compound  case  functional  work function after adsorption [eV]
Cu(111) (clean surface)  intact adsorbed Mo(NtBu)2(NMe2)2, coverage 0.67 per nm²  r2SCAN on r2SCAN+rVV10 geometries  3.19